Computed values

Li2RhGa (F-43m), biaxial ε∥ = +3%, (001) plane by GGA-PBEsol → calculated density 5.846 g/cm^3, avg. NN distance rNN 2.584 Å, shortest center-to-vertex distance in the Li coordination polyhedron 2.584 Å, d_max from Li to its first coordination shell 2.584 Å, relative change in the (001) interplanar spacing -3.461 %
Pd4SiGe3 (Pm) by r²SCAN → calculated density 8.816 g/cm^3, avg. NN distance rNN 2.477 Å, lattice constant a 5.711 Å, lattice parameter b 3.550 Å, lattice constant c 6.240 Å, lattice angle β of the conventional cell 90.06 degrees
TaZrN2 (P-6m2) by GGA-PBE → calculated density 10.73 g/cm^3, avg. NN distance rNN 2.254 Å, lattice constant a 3.032 Å, lattice constant c 5.839 Å, mean distance between the zirconium site and the 6 closest atoms 2.331 Å
PtPdS4 (P2/m) by rev-vdW-DF2 → calculated density 6.773 g/cm^3, avg. NN distance rNN 2.400 Å, lattice constant a 4.721 Å, lattice parameter b 3.587 Å, lattice constant c 6.221 Å, lattice angle β of the conventional cell 90.03 degrees